DFT results

GaEt3 adsorbed on bare TiN(100), coverage 0.86 per nm², intact; rev-vdW-DF2; shortest Ga-N bond length between adsorbate and surface 2.16 Å